Calculated properties

We ran PET-OMat-S (machine-learned potential) on Ba2Ni5Ge4 (C2/m) (+0.8% biaxial strain in the (010) plane) and found that its volume is 19.7 Å3/atom.
We ran r²SCAN on CdZnTe2 (P3m1) (-2% uniaxial strain along [11-20]) and found that its hole effective mass (harmonic mean over directions) is 0.255 m0.